When PuHCl5 [C2/c] is calculated with r2SCAN+rVV10, the nearest neighbours (H–Cl) is 1.56 Å and the nearest neighbours (Pu–Cl) is 2.49 Å.